Simulation summary

[r2SCAN] NiIBr, sheet, +1% biaxial strain in its plane (remark: doubtful): E_vac − E_VBM = 5.57 eV